Computed values

When carbon substituting for oxygen near the interface of amorphous SiO2 on amorphous InGaZnO4 (6.7 Å into the amorphous InGaZnO4 from interface 2) is calculated with TASK (remark: one site in one model; shallow levels aren't counted; includes a wider rearrangement of the stack; its depth differs with its charge), the equilibrium charge state for E_F = E_VBM of a-InGaZnO4 is 6 e and the q at E_F = E_CBM of amorphous InGaZnO4 is 4 e.